First-principles data

At the PBE+D3(BJ) level, a sheet of NbS2 (two layers, turned 180°, S over a hollow) shows a work function of 6.11 eV.
At the DFT (PBE) level, LiScS2 [P-6m2] shows a hole mass (harmonic mean over directions) of 0.734 m_e.
At the DFT (r2SCAN) level, PdPtNi₂Zn₄ [Pmmm] (SL with (m, n) = (2, 2)) shows a volume of 12.8 Å³ per atom.
According to rSCAN, a sheet of WSSe (two layers, parallel, S over W) (remark: doubtful) has an electron affinity of 3.37 eV.
According to DFT (PBEsol), PtNiSiGe [Pm] (1 + 1 superlattice) has a density of states within about 0.4 eV of the Fermi level of 0.289 states/eV per atom.
At the MS2 level, a two-dimensional crystal of MoS₂ (bilayer, 0° twist, S at the hollow site) (remark: doubtful) shows an electron affinity of 4.33 eV.
According to Stillinger-Weber (force field), CdZnSeS [P3m1] has a volume of 23.6 Å³ per atom.
At the PBE+D3(BJ) level, a two-dimensional crystal of TaS₂ shows a work function of 5.90 eV.
According to DFT (r2SCAN), HfZr₂MoC₂N₂ [Cm] (SL with (m, n) = (1, 1)) has a mean distance from N to its 6 nearest neighbours of 2.323 Å and a mean distance from C to its 6 nearest neighbours of 2.309 Å.
According to SCAN, Pt [I4/mmm] has a density of states within about 0.4 eV of the Fermi level of 0.956 states/eV per atom.
According to rev-vdW-DF2, a two-dimensional crystal of CoTe₂ (bilayer, 0° twist, Te atop Co) has a lattice constant a of 3.652 Å, a mean distance to the nearest neighbour of 2.538 Å, a height between the outermost atoms of 8.813 Å and a spacing of the two layers' centres of 5.964 Å.
According to DFT (PBEsol), ordered Na₀.₅Li₀.₅Se [P6₃/mmc] has a volume of 21.6 Å³ per atom.